Computed values

| Formula | Symmetry | System | Functional | Result |
|---|---|---|---|---|
| PtFeO2 | - | (11-20) surface slab, around 8 Å in thickness, indices relative to the ordered structure's axes, outermost Fe exchanged for Ni | DFT-PBEsol | average nearest-neighbor distance ⟨d_NN⟩ 1.911 Å; thickness t measured between outermost atomic centres 6.974 Å; separation between a replacement atom and the closest atom in the rest of the thin film 1.867 Å |
| TaTe4I | No. 2 | - | r2SCAN+D3(BJ) | mean atomic volume 33 Å3/atom |
| Hf2ZrNi2Si3 | No. 12 | - | DFT-PBEsol | E_f -1.0 eV per atom |
| Ag5Al2 | No. 166 | - | DFT-r2SCAN | N(E) within ~0.2 eV of E_F 0.256 states/eV per atom |